Calculated properties

Ca3Co4Ga2 (110) surface (space group C2/m), 7.6-Å-thick slab; hybrid DFT (HSE06); density of states within about 0.2 eV of the Fermi level 0.223 states/eV per atom; spin polarisation near the Fermi level 65.01 %; largest spin moment on one atom 2.064 μB